First-principles data

clean (111) surface of Cu2O, C atom (bonded to 2 H, O and C) of intact adsorbed EtOH, surface concentration Γ = 0.81 nm⁻² | HSE06 ΔSCF on r²SCAN+rVV10 geometries (remark: its lab check passed, but had no case like this; another termination may be more stable; the surface is metastable, as it has a lower form; includes a rearrangement of the slab; less sure, as electrons probably drifted into a level that the hole pulls down) | C 1s binding energy (referenced to the vacuum level of the adsorbate-free surface, calibrated to one measured line): 292.25 eV
adsorbate-free Pt(111) surface, ordered monolayer of the amine C12H27N (R-NH2 → RNH2*, R = dodecyl), packing density 4.28 molecules/nm², 2 per supercell | rev-vdW-DF2 (remark: this kind of calculation missed its lab check; such tilts were far too large) | average tail tilt angle from the surface normal: 41.5 degrees
interface-adjacent H interstitial in the HfO2/GaN(0001) heterostructure, Ga-face (0001) GaN against a-HfO2, interface 1, 1.3 Å into the amorphous side, neighbours 1 O (charge +1) or 2 Hf (charge -1) | r²SCAN (remark: one site in one model; shallow levels aren't counted) | equilibrium defect charge state across the full band gap of GaN: 1 e
corundum (Al2O3), defect pair of a zinc dopant on an aluminum site and a zirconium dopant on an aluminum site, charge +1, spin 1/2, about C1 symmetry, nucleus: Al with 6 O at 1.82 to 2.00 Å, 1.86 Å from the atom with the most spin | HSE (remark: the isotropic part lacks core polarization) | ²⁷Al isotropic hyperfine coupling constant: -26.7 MHz | ²⁷Al dipolar hyperfine coupling b (A∥ = a_iso + 2b): 1.13 MHz
wurtzite GaN (space group P63mc), O on N's site next to a vacancy of Ga, net spin 2 μB at charge 0 and 1 μB at charge -1 | HISS (remark: the spin is unsure; such values missed their lab check) | relaxation energy in charge state 0, from the equilibrium geometry of charge state -1: 0.71 eV | mean number of phonons emitted (Huang–Rhys factor) on relaxing in charge state 0 from the charge -1 geometry: 16 | effective harmonic phonon energy of the q = 0 potential energy curve in the 0/-1 configuration coordinate diagram: 38 meV | relaxation energy in charge state -1, from the equilibrium geometry of charge state 0: 0.74 eV | mean number of phonons emitted (Huang–Rhys factor) on relaxing in charge state -1 from the charge 0 geometry: 16 | effective harmonic phonon energy of the q = -1 potential energy curve in the 0/-1 configuration coordinate diagram: 40 meV
amorphous In-Ga-Zn oxide (In:Ga:Zn = 3:2:1), O atom (bonded to 2 In and 2 Ga; 2.59 Å from the defect) at an O vacancy holding one H (charge +1; as H on metal; the missing O was bonded to 2 In, 1 Ga and 1 Zn; nearest metals Ga at 1.8 Å, Zn at 2.1 Å, In at 2.2 Å, In at 2.5 Å and In at 3.4 Å) | HSE06 on r²SCAN geometries (remark: such values missed their lab check; a learned potential made the glass) | C_Q (e²qQ/h) of ¹⁷O: -2.04 MHz
tetragonal (P42/nmc) ZrO2 co-doped with 6.25 at.% Ca and 12.5 at.% Ta (cation basis), fully relaxed Zr26Ta4Ca2O64 supercell, one special quasi-random structure | r²SCAN+rVV10 | mean Bader charge on Ta atoms: 3.02 e | mean Bader charge on Zr atoms: 2.70 e | mean Bader charge on Ca atoms: 1.59 e | mean Bader charge on O atoms: -1.33 e
Co (space group P63/mmc), Y_Co at a basal <a>-type edge dislocation, dislocation with 1/3⟨11-20⟩ Burgers vector on the (0001) slip plane, line parallel to ⟨1-100⟩, supercell length 8.7 Å per defect along the line | RPBE (remark: the same calculation in r2SCAN missed its lab check in other metals) | defect–dislocation interaction energy, with attraction counted as positive: 1.35 eV
Si2 Ti1 (space group Fddd), V_Si–I complex | PBEsol on rescaled r²SCAN geometries (remark: not checked against measurements; the small cell strains the interstitial, raising its energy) | base-10 logarithm of the number of vacancies per host atom needed to bind half of the iodine atoms at 100 °C: -69.8 | base-10 logarithm of the number of vacancies per host atom needed to bind half of the iodine atoms at 400 °C: -38.8 | base-10 logarithm of the number of vacancies per host atom needed to bind half of the iodine atoms at 800 °C: -24.4
protonolysis reaction B(CH3)3(g) + CH3CH2OH(g) → B(CH3)2(OCH2CH3)(g) + CH4(g) | r²SCAN-D4//ωB97X-D3(BJ) | 298 K reaction enthalpy: -144.9 kJ mol⁻¹
α-cristobalite SiO2(101) with 4.9 single silanols per nm², band of the Si-O stretch of OH bonded to Hf and Si (mixed with the bend of OH bonded to Si; motion of the slab's own bonds; one mode per cell) at the reacting site after the step O-HfCl3* + Me2NNH2 → O-HfCl2(NHNMe2)* + HCl (earlier: HfCl4 binds at O-H and loses Cl as HCl), 1.6 nm² cell | r²SCAN+rVV10 (remark: such values missed their lab check in r2SCAN+rVV10; the product may have lower forms) | harmonic frequency: 851 cm⁻¹
one extra Ti atom in organosilicate glass (SiCOH) with a 1:1 methyl:Si ratio, in charge state +2, EF = (E_VBM + E_CBM)/2, averaged over the most favourable site per cell | r²SCAN+rVV10 on r²SCAN geometries (remark: not checked against measurements; the glass is a bond-switching model) | solution energy with respect to elemental bulk Ti: 2.21 eV | solution energy referenced to the isolated Ti atom: -2.66 eV